Calculated properties

## m-HfO2 (-111) slab in vacuum (P21/c, 6 cation layers), clean surfaces, 2 Lu substituting for Hf and 1 O vacancy per 44 Å² cell, dopants in the subsurface (second) cation layer
one-shot HSE06 on r²SCAN+rVV10 orbitals and geometries results
remark: the same calculation in r2SCAN+rVV10 missed its lab check
segregation energy from the film's middle (negative if favorable): -0.149 eV per Lu